r2SCAN+rVV10 predicts that the (110) facet of Nb3Cr3N [Fd-3m] has a γ_surf of 2.92 J/m2.

r2SCAN meta-GGA predicts that the (111) surface of VMo [Cmmm] has a γ_surf of 2.88 J/m2.

r2SCAN meta-GGA predicts that the (001) surface of Y4Se3S2 [C2/m] has a γ_surf of 0.56 J/m2.

r2SCAN meta-GGA predicts that the (11-22) surface of Sc3Zr2Sb3 [P63/mcm] has a γ_surf of 1.24 J/m2.

DFT (PBEsol) gives the (0001) facet of Ti5Al2C3 MAX phase a γ_surf of 2.06 J/m2.

r2SCAN+rVV10 predicts that the (101) facet of Pd2SnBi [Pmmn] has a γ_surf of 1.05 J/m2.

r2SCAN meta-GGA predicts that the (10-14) surface of Fe4AlSi3 [R3] has a γ_surf of 2.16 J/m2.

r2SCAN meta-GGA gives the (10-11) facet of Zr5Sn3N [P6_3/mcm] a γ_surf of 1.58 J/m2.

r2SCAN+rVV10 predicts that the (411) facet of Gd4Sb3 [I-43d] has a γ_surf of 1.13 J/m2.

r2SCAN meta-GGA predicts that the (110) facet of Sr4GeN4 [C2/c] has a γ_surf of 0.86 J/m2.

r2SCAN meta-GGA predicts that the (21-31) surface of Ru4AlGe3 [R3] has a γ_surf of 2.09 J/m2.

r2SCAN+rVV10 predicts that the (111) facet of Te3Se [C2/m] has a γ_surf of 0.24 J/m2.

r2SCAN meta-GGA gives the (110) surface of Tm3CdN [Pm-3m] a γ_surf of 1.50 J/m2.

r2SCAN meta-GGA predicts that the (211) facet of Ti4V3Mn5 [Amm2] has a γ_surf of 2.40 J/m2.

r2SCAN meta-GGA predicts that the (103) facet of Mn3FeGa4 [P4/mmm] has a γ_surf of 1.22 J/m2.

r2SCAN+rVV10 gives the (331) facet of HfRhCu2 [F-43m] a γ_surf of 2.06 J/m2.

r2SCAN+rVV10 gives the (111) facet of Nd2SiS [Cmcm] a γ_surf of 1.01 J/m2.

r2SCAN meta-GGA predicts that the (01-15) facet of Ra4SrZr5O15 [R-3m] has a γ_surf of 1.12 J/m2.

r2SCAN meta-GGA predicts that the (102) facet of SrZn [Pnma] has a γ_surf of 0.54 J/m2.

r2SCAN meta-GGA predicts that the (103) facet of Cu2BeSiSe4 [I-42m] has a γ_surf of 0.50 J/m2.

r2SCAN meta-GGA gives the (11-23) facet of Zr3O [R32] a γ_surf of 1.91 J/m2.

r2SCAN meta-GGA predicts that the (001) facet of TiTaSbO6 [P-1] has a γ_surf of 0.52 J/m2.

r2SCAN meta-GGA predicts that the (211) facet of V6ReGa [Pm-3] has a γ_surf of 2.98 J/m2.

r2SCAN+rVV10 gives the (010) facet of BaIrAl3 [Imma] a γ_surf of 1.24 J/m2.